TiCo₈ (I4/mmm, #139), under uniaxial strain of -0.8% in the [001] direction / PBEsol / mean ε_trans: 0.308 %
TiTa₂Mo₅ (I4/mmm, #139), under uniaxial strain of -1.6% in the [110] direction / r2SCAN / mean ε_trans: 0.630 %
Ti₃TaAl₂N₂ (P3̄m1, #164), under uniaxial strain of -1.5% in the [112̄0] direction / r2SCAN / mean ε_trans: 0.346 %
GeAs₂Te₄ (R3̄m, #166), under uniaxial strain of +1% in the [112̄0] direction / rev-vdW-DF2 / mean ε_trans: -0.334 %
Hf₄SnS₃Se₇ (P3m1, #156), under uniaxial strain of -0.8% in the [11̄00] direction / HSE06+D3 / mean ε_trans: 0.137 %
C₄H₃N₃ (Pc, #7), under uniaxial strain of +4.5% in the [001] direction / HSE06+D3 / mean ε_trans: -1.429 %
NiRuF6 (P312), -2% uniaxial strain along [1-100] / r2SCAN / mean ε_trans: 0.595 %
ZrMo₂O₈ (P3̄m1, #164), under uniaxial strain of -2% in the [112̄0] direction / rev-vdW-DF2 / mean ε_trans: 0.726 %
Nb₂MoSe₄Te₂ (P3m1, #156), under uniaxial strain of -0.5% in the [11̄00] direction / r2SCAN+rVV10 / mean ε_trans: 0.115 %
CrPt₂Cd (P4/mmm, #123), under uniaxial strain of -1.2% in the [110] direction / r2SCAN / mean ε_trans: 0.424 %
CaInVF6 (P312), -1% uniaxial strain along [0001] / HSE06 / mean ε_trans: 0.373 %
YIr₂Si₂ (P4/nmm, #129), under uniaxial strain of +1.2% in the [001] direction / r2SCAN / mean ε_trans: -0.393 %